Calculated properties

According to DFT (r2SCAN), the H-decorated V_O near the interface of HfO2/SiO2/Si(001) (a-SiO2 region, 0.1 Å from interface 1 (top face of Si(001) facing SiO2)) (remark: one site in one model; the same calculation in HSE06 missed its lab check) has a transition level above valence band of Si (+1/-1) of 0.58 eV.

At the TASK level, a regular Si-Si bond plus O near the Si4O5N2-on-Si(001) interface (in the amorphous Si4O5N2, 0.1 Å away from interface 2) (remark: one site in one model; one charge is only metastable; the same calculation in HSE06 missed its lab check) shows a transition level above valence band of Si (+2/+1) of -0.14 eV.

According to DFT (r2SCAN), an O vacancy near the interface of Al2O3/SiO2 on Si(001) (2.6 Å into the amorphous SiO2 from interface 4, the lower (001) face of Si against SiO2, at a site bonded to 2 Si) (remark: one site in one model; one charge is only metastable; the defect moves or rebonds away from this site; the same calculation in HSE06 missed its lab check) has a transition level above valence band of Si (+2/0) of -0.29 eV and a transition level above valence band of Si (+1/0) of -0.75 eV.

According to hybrid DFT (HSE06), a silicon vacancy near the interface between SiO2 and Si(001) in model 3 (Δz = 7.6 Å into Si from interface 1, site with coordination 4 (all Si)) (remark: one site in one model; one charge is only metastable; this method missed its lab check) has a transition level above valence band of Si (+2/+1) of -0.24 eV, a transition level below conduction band of Si (+2/+1) of 1.37 eV, a transition level above valence band of amorphous SiO2 (+2/+1) of 3.17 eV and a transition level below conduction band of amorphous SiO2 (+2/+1) of 4.30 eV.

At the DFT (r2SCAN) level, N on Si's site near the interface of Si3N4 on Si(001) (4.3 Å into the Si from interface 1) (remark: one site in one model; the same calculation in HSE06 missed its lab check) shows a transition level above valence band of Si (+1/-1) of 0.71 eV.

According to DFT (r2SCAN), Si on Al's site near the interface of Al2O3 on Si(001) (lower Si(001) face, interface 2 with a-Al2O3, site 1.6 Å into the Al2O3, bonded to 4 O) (remark: one site in one model; one charge is only metastable; the glass itself may hold the carrier; the same calculation in HSE06 missed its lab check) has a transition level above valence band of Si (+1/-1) of 1.27 eV.

According to HISS, an O vacancy near the interface of ZrO2/SiO2 on the (001) surface of Si (a-ZrO2, 0.1 Å from interface 3 = 2nd SiO2/ZrO2 interface, 1×Si, 2×Zr bonded) (remark: one site in one model; a metastable level in HSE06; a lower structure may be missing; the same calculation in HSE06 missed its lab check) has a transition level above valence band of Si (+2/+1) of 1.25 eV.

According to hybrid DFT (HSE06), N on Si's site near the interface of HfO2 on Si(001) (8.2 Å into the Si from interface 2, the lower (001) face of Si against HfO2) (remark: one site in one model; this method missed its lab check) has a transition level above valence band of Si (+1/0) of 0.38 eV and a transition level above valence band of Si (0/-1) of 0.94 eV.

At the hybrid DFT (HSE06) level, Ni on Si's site near the interface of pseudomorphic Si0.75Ge0.25 on Si(001) (1.9 Å into the Si from interface 1, at a site bonded to 4 Si) (remark: one site in one model; one charge is only metastable) shows a transition level above valence band of Si (+1/0) of 0.10 eV and a transition level below conduction band of Si (+1/0) of 1.03 eV.

According to HISS, Si on Hf's site near the interface of Hf0.5Zr0.5O2/SiO2 on Si(001) (0.8 Å into the amorphous SiO2 from interface 2, the first interface of SiO2 with Hf0.5Zr0.5O2, at a site bonded to 5 O) (remark: one site in one model; a metastable level in HSE06; the same calculation in HSE06 missed its lab check) has a transition level above valence band of Si (-1/-2) of 1.09 eV.